Calculated properties

Calculations on post-perovskite MgGeO₃ (-0.5% biaxial strain in the (001) plane) with PET-OMAD-S (machine-learned potential) yield a strain energy per atom of 0.598 meV atom⁻¹ and a mean in-plane stress σ∥ (positive = tensile) of -2.103 GPa. With MEAM (force field), we obtain for Pt5Cu7 (Cm) (+1.5% biaxial strain in the (001) plane) a strain energy per atom of 2.424 meV atom⁻¹ and a mean in-plane stress σ∥ (positive = tensile) of 1.885 GPa. With SevenNet-0 (machine-learned potential), we obtain for RbAuF6 (R-3) (+0.5% biaxial strain in the (0001) plane) a strain energy per atom of 0.081 meV atom⁻¹ and a mean in-plane stress σ∥ (positive = tensile) of 0.149 GPa. With PET-OMat-S (machine-learned potential), we obtain for Fe5Co2Ni (I4/mmm) (+1% biaxial strain in the (001) plane) a strain energy per atom of 1.173 meV atom⁻¹ and a mean in-plane stress σ∥ (positive = tensile) of 1.661 GPa. Calculations on SrAg₂SnS₃Se (P1, no. 1) (+1.5% uniaxial strain along [010]) with PET-OMat-S (machine-learned potential) yield a strain energy per atom of 0.353 meV atom⁻¹ and an axial stress under uniaxial loading (tensile positive) of 0.273 GPa. Calculations on GeSiO4 (I41md) (-3% biaxial strain in the (001) plane) with BEEF-vdW yield a strain energy per atom of 21.73 meV atom⁻¹ and a mean in-plane stress σ∥ (positive = tensile) of -13.56 GPa. Calculations on Chevrel-phase Mo₃Te₄ (+1% uniaxial strain along [0001]) with DFT (PBEsol) yield a strain energy per atom of 0.247 meV atom⁻¹ and an axial stress under uniaxial loading (tensile positive) of 0.347 GPa. Calculations on Ag12CuAu (Cmmm) (+1% uniaxial strain along [100]) with GFN1-xTB (tight binding) yield a strain energy per atom of 0.179 meV atom⁻¹ and an axial stress under uniaxial loading (tensile positive) of 0.432 GPa. Calculations on H₃GaNF₃ (Aem2, no. 39) (+2.25% biaxial strain in the (010) plane, other dimensions held) with PET-OMat-S+D3(BJ) (machine-learned potential) yield a strain energy per atom of 3.173 meV atom⁻¹ and a mean in-plane stress σ∥ (positive = tensile) of 2.330 GPa. With SOGGA, we obtain for Hf₆NiGa₂ (P6̄2m, no. 189) (-0.5% uniaxial strain along [0001]) (remark: doubtful) a strain energy per atom of 0.264 meV atom⁻¹. Calculations on BaSeP₂O₈ (C2/m, no. 12) (-1.5% biaxial strain in the (001) plane) with DFT (PBEsol) yield a strain energy per atom of 2.995 meV atom⁻¹ and a mean in-plane stress σ∥ (positive = tensile) of -2.200 GPa. Calculations on Cu2CdGeTe4 (I-42m) (+1.5% shear strain between [110] and [001]) with DFT (LDA) yield a strain energy per atom of 0.560 meV atom⁻¹ and a τ_shear of 0.448 GPa. With rev-vdW-DF2, we obtain for GeSb₆S₁₀ (R3̄m, no. 166) (+1.5% biaxial strain in the (0001) plane) a strain energy per atom of 3.384 meV atom⁻¹ and a mean in-plane stress σ∥ (positive = tensile) of 1.542 GPa. With DFT (r2SCAN), we obtain for In₃Ga₄P₃Sb₄ (R3m, no. 160) (+2.25% uniaxial strain along [0001], other dimensions held) a strain energy per atom of 5.164 meV atom⁻¹ and an axial stress under uniaxial loading (tensile positive) of 2.653 GPa. Calculations on Sc₃Se₂S₂ (C2/m, no. 12) (-2% uniaxial strain along [010]) with PET-OMat-S (machine-learned potential) yield a strain energy per atom of 2.632 meV atom⁻¹ and an axial stress under uniaxial loading (tensile positive) of -1.849 GPa. With PET-OMat-S (machine-learned potential), we obtain for NpCuPO (P4/nmm, no. 129) (+2.4% uniaxial strain along [001], other dimensions held) a strain energy per atom of 4.289 meV atom⁻¹ and an axial stress under uniaxial loading (tensile positive) of 3.959 GPa.